Task: estimate the hybrid DFT (HSE06) result for wurtzite-kesterite copper zinc silicon sulfide (+1.5% biaxial strain in the (001) plane, other dimensions held).
Answer: calculated VBM–CBM gap 2.93 eV
Measurements on unstrained Cu2ZnSiS4 (α, orthorhombic) find a band gap of 3.04 eV.

Task: estimate the hybrid DFT (HSE06) result for Ba2HgCu in R3m.
Answer: calculated VBM–CBM gap 0.00 eV

Task: estimate the DFT-LDA result for Ni6Ga4AlTl in I4/mmm.
Answer: calculated VBM–CBM gap 0.00 eV

Task: estimate the vdW-DF3-opt2 result for RbBaHgSb in F-43m (on the lattice of KBaHgSb).
Answer: calculated VBM–CBM gap 0.76 eV

Task: estimate the DFT-LDA result for InHfF5 in Imm2.
Answer: calculated VBM–CBM gap 3.69 eV

Q: What does GFN1-xTB (tight binding) give for AlB3N4 in P-43m (+3% uniaxial strain along [111], other dimensions held)?
A: The calculated VBM–CBM gap is 4.77 eV.

Task: estimate the hybrid DFT (HSE06) result for In2GaAlTe4 in C2.
Answer: calculated VBM–CBM gap 1.14 eV

Task: estimate the DFT (r2SCAN) result for Y2In2AlN5 in R-3m (+3% shear strain between [0001] and [11-20]).
Answer: calculated VBM–CBM gap 1.81 eV

Q: What does hybrid DFT (HSE06) give for Sr2HfTe4 in Pbam?
A: The calculated VBM–CBM gap is 1.09 eV.

Q: What does GW (G0W0@r2SCAN) give for ScSeF in C2/m (+0.75% biaxial strain in the (001) plane)?
A: The calculated VBM–CBM gap is 3.32 eV.

Q: What does hybrid DFT (HSE06) give for Ir4Pd2In5Ga in I4/mmm?
A: The calculated VBM–CBM gap is 0.00 eV.

Q: What does optB88-vdW give for Pb3SnSe4 in Cmmm (on the lattice of Ca3SnSe4)?
A: The calculated VBM–CBM gap is 0.00 eV.

Task: estimate the DFT (PBEsol) result for TaVTi4Ga2 in I4/mmm (-1% biaxial strain in the (001) plane).
Answer: calculated VBM–CBM gap 0.00 eV

Task: estimate the TASK result for Be2Cd2ZnHgS6 in Cm.
Answer: calculated VBM–CBM gap 2.59 eV

Task: estimate the hybrid DFT (HSE06) result for CaYPt2 in P4/mmm (-0.75% uniaxial strain along [001]).
Answer: calculated VBM–CBM gap 0.00 eV

Q: What does DFT-LDA give for NiAs-type magnesium telluride in P63/mmc?
A: The calculated VBM–CBM gap is 0.65 eV.
Experiment gives MgTe (phase not stated) a band gap of 3.49 eV.

Task: estimate the evGW@r2SCAN result for MgAgGaSe2S in P1.
Answer: calculated VBM–CBM gap 2.10 eV

Q: What does hybrid DFT (HSE06) give for RbInS2 in I4/mcm?
A: The calculated VBM–CBM gap is 3.29 eV.

Task: estimate the evGW0@PBEsol result for Na2BiSbSe4 in P2/m.
Answer: calculated VBM–CBM gap 1.36 eV

Q: What does hybrid DFT (HSE06) give for H4PbNCl3 in R3 (at 12 GPa)?
A: The calculated VBM–CBM gap is 4.19 eV.

Task: estimate the DFT (PBEsol) result for YTi2 in R-3m.
Answer: calculated VBM–CBM gap 0.00 eV

Task: estimate the GW (G0W0@r2SCAN) result for CdB2SiO6 in R-3.
Answer: calculated VBM–CBM gap 6.80 eV

Task: estimate the DFT (r2SCAN) result for TiVGeSi3 in C2.
Answer: calculated VBM–CBM gap 0.00 eV

Q: What does revM11 give for Mg5ZnO6 in P-3m1 (+0.75% biaxial strain in the (0001) plane)?
A: The calculated VBM–CBM gap is 11.41 eV.